Simulation summary

| Formula | Case | Theory | Remark | Result |
|---|---|---|---|---|
| removal of one bromine atom from an isolated SnClBr molecule to leave SnCl | - | ωB97M-V//ωB97X-D3(BJ) | not checked against measurements | bond dissociation energy at 0 K 3.27 eV |
| C2H2 adsorbed on Mo/Si-terminated tetragonal MoSi2(110) | - | rev-vdW-DF2 | - | shortest C–Si bond length between adsorbate and surface 1.88 Å; shortest C–Mo bond length between adsorbate and surface 2.29 Å; C-H bond length of the adsorbed species 1.10 Å; adsorbate C–C bond length 1.41 Å |
| Zn_Al point defect close to the interface of amorphous Al$_{2}$O$_{3}$ on amorphous InGaZn$_{4}$O$_{7}$ | layer: amorphous Al$_{2}$O$_{3}$, distance from interface 1: 5.2 Å, bonded atoms: 4 O | DFT-HSE06 | one site in one model | net spin magnetic moment in charge state 0 1 μ_B; shortest bond length of the Zn atom, to O, charge state 0 1.877 Å; IAO atomic charge of Zn for the defect in charge state 0 1.56 e; Hirshfeld spin moment of the O atom carrying the most spin, charge state 0 0.49 μ_B |
| Al,F-codoped polar orthorhombic Hf$_{0.5}$Zr$_{0.5}$O$_{2}$ (Pca2₁) with Al on 3.12% of cation sites and F on 1.56% of anion sites | zero external stress, single Zr$_{16}$Hf$_{15}$AlO$_{63}$F SQS cell, concerted ferroelectric switching via tetragonal geometry | r2SCAN+rVV10 | - | mean anion–cation relative displacement 0.542 Å; effective charge per anion over the polarisation reversal path -1.92 e |